Within PBEsol on HSE06 geometries, Ru substituting for Zr (Ru_Zr) in monoclinic zirconium dioxide (space group P2₁/c, monoclinic) (charge -3, spin 1/2, about C1 symmetry, nucleus: Zr with 7 O at 1.98 to 2.30 Å, 3.65 Å from the atom with the most spin) (remark: hardly checked against measurements for such a metal; this charge is never the stable one; the isotropic part lacks core polarization) is found to have a ⁹¹Zr dipolar hyperfine term T (A∥ = a_iso + 2T) of -0.69 MHz.